Calculated properties

SbSBr (antimony sulfide bromide) (space group Pnma) by r²SCAN+rVV10 → density 4.83 g/cm³, energy above competing phases -46 meV/atom, cohesive energy 2.97 eV/atom [experiment: density = 4.94 g/cm³ (298 K, X-ray)]
Sb2O3 (antimony sesquioxide) (space group Pccn) by r²SCAN → density 5.66 g/cm³, energy above competing phases -55 meV/atom, cohesive energy 4.13 eV/atom [experiment: density = 5.76 g/cm³ (valentinite); Sb2O3 (phase not stated): cohesive energy = 4.14 eV per atom (heats of formation)]
FeBi2 (space group I4/mcm) by r²SCAN → density 11.04 g/cm³, energy above competing phases 361 meV/atom, cohesive energy 2.71 eV/atom, states at Fermi level 0.66 per eV per atom
Fe5Al6 (space group I4/mmm) by r²SCAN → density 5.40 g/cm³, energy above competing phases 53 meV/atom, cohesive energy 4.28 eV/atom, states at Fermi level 0.36 per eV per atom
LiBF4 (lithium borofluoride) (space group P3121) by r²SCAN → density 2.13 g/cm³, energy above competing phases 5 meV/atom, cohesive energy 5.05 eV/atom [experiment: density = 1.967 g/cm³]
BaCrF7 (space group P21/c) by r²SCAN+U → density 4.19 g/cm³, energy above competing phases 16 meV/atom, states at Fermi level 0.47 per eV per atom
double perovskite NaCa2IO6 by r²SCAN+rVV10 → density 4.33 g/cm³, energy above competing phases -38 meV/atom, cohesive energy 4.46 eV/atom
Sc2Fe3Al (space group P63/mmc) by r²SCAN → density 5.15 g/cm³, energy above competing phases 10 meV/atom, cohesive energy 4.53 eV/atom, states at Fermi level 0.67 per eV per atom
ZnGaPS (space group R3m) by r²SCAN+rVV10 → density 4.16 g/cm³, cohesive energy 3.56 eV/atom
KZnAs (space group P63/mmc) by r²SCAN → density 3.79 g/cm³, energy above competing phases -104 meV/atom, cohesive energy 2.33 eV/atom
LiNiSn (space group P63/mmc) by r²SCAN → density 6.74 g/cm³, energy above competing phases 24 meV/atom, cohesive energy 3.46 eV/atom, states at Fermi level 0.36 per eV per atom
Fe3Ni (space group P4/mmm) by r²SCAN → density 8.11 g/cm³, energy above competing phases 25 meV/atom, cohesive energy 4.70 eV/atom, states at Fermi level 0.56 per eV per atom
Ti3Mn2Hg (space group P4/mmm) by r²SCAN → density 7.83 g/cm³, energy above competing phases -2 meV/atom, cohesive energy 3.62 eV/atom, states at Fermi level 0.78 per eV per atom
SnO2 (tin(IV) oxide) (space group I-42d) by r²SCAN → density 3.73 g/cm³, energy above competing phases 465 meV/atom, cohesive energy 4.38 eV/atom [experiment: SnO2 (P42/mnm): density = 7 g/cm³ (288 to 298 K), cohesive energy = 330 kcal/mol (atomization energy per formula unit)]
EuMg2H6 (space group P4/mmm) by r²SCAN → density 3.10 g/cm³, energy above competing phases -4 meV/atom, cohesive energy 2.60 eV/atom, states at Fermi level 0.01 per eV per atom
V5Ge4 (space group Pnma) by GGA-PBEsol → density 7.27 g/cm³, energy above competing phases 88 meV/atom, states at Fermi level 0.96 per eV per atom
CaTi2SnO6 (space group Pmm2) by r²SCAN → density 4.41 g/cm³, cohesive energy 6.14 eV/atom
AgAl5S8 (space group F-43m) by r²SCAN → density 3.20 g/cm³, energy above competing phases 27 meV/atom, cohesive energy 4.30 eV/atom [experiment: Ag0.5Al2.5S4 (alloy, spinel, Fd-3m): density = 3.26 g/cm³ (X-ray density)]
Cd4ZnS5 (space group R3m) by r²SCAN+rVV10 → density 4.70 g/cm³, energy above competing phases 24 meV/atom, cohesive energy 3.04 eV/atom
Ga2GeS (space group I-42d) by r²SCAN → density 4.59 g/cm³, energy above competing phases 11 meV/atom, cohesive energy 3.51 eV/atom
Zn2SiTe4 (space group I-4) by r²SCAN+rVV10 → density 5.46 g/cm³, energy above competing phases 14 meV/atom, cohesive energy 2.93 eV/atom
Sb2TeSe2 (space group R3m) by r²SCAN+rVV10 → density 6.05 g/cm³, energy above competing phases 9 meV/atom, cohesive energy 2.93 eV/atom
Pb4SnTe5 (space group R-3m) by r²SCAN+rVV10 → density 7.81 g/cm³, energy above competing phases 3 meV/atom, cohesive energy 3.29 eV/atom
MgBe2P2 (space group P-3m1) by r²SCAN → density 2.43 g/cm³, energy above competing phases -81 meV/atom, cohesive energy 3.79 eV/atom